C2 adsorbed on Mo(110) already carrying 14.3 O adatoms per square nanometre, cell cross-section 1.12 nm^2 by rev-vdW-DF2 (remark: the surface itself rearranges; the layer rearranges into a higher form than its reference, and a lower one may exist; an adsorbed atom has sunk below the surface; the search may have missed a lower arrangement of the layer) → shortest bond from adsorbate C to surface Mo 2.05 Å, C-C bond length within the adsorbate 1.55 Å